Calculated properties

RPBE on rescaled r2SCAN geometries gives a freestanding 2.95-nm-thick (001)-oriented thin film of As1 Nb1 (I41md) (20 atomic layers, unlike faces with the top one Nb-terminated) a maximum atomic magnetic moment of 1.03 Bohr magnetons, a minimum local magnetic moment (negative if antiparallel to the largest) of -0.03 Bohr magnetons and a sum of local magnetic moments per 20-atom cell of 1.05 Bohr magnetons.